Computed values

HSE06 gives Ti6CoZn (space group I4/mmm) a magnetic moment of 0.16 Bohr magnetons per atom.